At the PBEsol level, substitutional platinum in Ir (iridium) (1 out of 27) shows a substitution energy of 0.28 eV.
According to PET-OMat-S (machine-learned potential), Sr substituting for Y (site 3 of 3) in Y3Sc4N7 in R3m (1 in 9) has a substitution energy of 3.57 eV.
According to PBE, a silicon dopant on a gallium site in GaInCu2O4 in P-3m1, No. 164 (1 out of 4) has a substitution energy of -0.24 eV.
At the SevenNet-0+D3(BJ) (machine-learned potential) level, an aluminum dopant on an indium site (site 1 of 4) in In4TeSe2S in P3m1, No. 156 (1 out of 16) shows a substitution energy of -0.31 eV.
At the PBEsol level, a cadmium dopant on an indium site (3-fold site) in In2NAs in R3m, No. 160 (1 out of 14) shows a substitution energy of 0.26 eV.
At the PBEsol level, a lead dopant on an indium site (site 4 of 4) in GaIn2P2As in P3m1, No. 156 (1 out of 12) (remark: doubtful) shows a substitution energy of 1.42 eV.
According to MS2, an oxygen dopant on a nitrogen site (site 1 of 2) in Sc2YN3 in C2/m, No. 12 (1 out of 15) (remark: doubtful: it includes the strain energy of another functional's geometry) has a substitution energy of -3.30 eV.
According to SevenNet-0 (machine-learned potential), an oxygen dopant on a nitrogen site in Sr2NCl (strontium nitride chloride) in R-3m, No. 166 (+1% (0001) epitaxial strain, dopant fraction 1/7) has a substitution energy of -3.77 eV.
According to r2SCAN, a boron dopant on a silicon site (site 2 of 2) in SnGeSi2O8 in P1, No. 1 (1 out of 4) (remark: doubtful) has a substitution energy of 4.09 eV.
At the PBE+D3(BJ) level, a phosphorus dopant on a sulfur site in ZrSSe in C2/m, No. 12 (1 out of 12) shows a substitution energy of 2.48 eV.
At the PBEsol level, a tin dopant on an aluminum site in AlCuRu in F-43m, No. 216 (1 out of 8) shows a substitution energy of 0.40 eV.
According to PBE+D3(BJ), an indium dopant on a cadmium site in CdCl2 (cadmium dichloride) in P-4m2, No. 115 (1 out of 8) has a substitution energy of 0.93 eV.